DFT results

We ran r2SCAN on AlGeAsO6 [P42nm] and found that its ΔEf is -2.05 eV atom⁻¹.
We ran r2SCAN on the (101) face of calcium niobium oxide (Ca4Nb2O9) [P21/c] and found that its ionization energy is 5.98 eV.
When rubidium barium tantalum oxide (Rb5Ba4Ta4O16) [Cmmm] is calculated with r2SCAN+rVV10, the bulk elastic modulus is 38 GPa.
We ran r2SCAN on the (001) surface of BaIrZn2 [Cmcm] and found that its E_surf is 0.73 J m-2.
We ran r2SCAN on the (01-12) face of copper zinc titanium nitride (CuZnTi4N3) [P3m1] and found that its E_surf is 1.66 J m-2.
We ran HSE06+D3 on indium telluride (In7Te10) [R32] and found that its net spin moment is 0.00 Bohr magnetons per atom.
We ran r2SCAN on the (001) face of magnesium indium gallium telluride (Mg4InGa7Te16) [P-4] and found that its E_surf is 0.52 J m-2.
When cobalt iron molybdenum oxide (CoFe7Mo12O48) [P1] is calculated with r2SCAN+U, the average volume per atom is 16.1 Å3/atom.
We ran r2SCAN+rVV10 on strontium yttrium telluride (SrY2Te4) [Pnma] and found that its density is 5.40 g cm⁻³, its E_hull (compound itself excluded from the hull) is -3 meV atom⁻¹ and its E_coh is 4.74 eV atom⁻¹.
When Ca6Zr7Tc(BO3)14 [R-3] is calculated with r2SCAN, the modulus of elasticity in shear is 57 GPa and the E-modulus is 148 GPa.
When the (2-1-11) face of Ni-Pt compound Ni2Pt7 [P-31m] is calculated with r2SCAN, the work function φ is 5.45 eV.
We ran r2SCAN on magnesium zinc oxide (Mg2ZnO3) [P4/mmm] and found that its electronic contribution to the dielectric constant from r2SCAN is 3.57.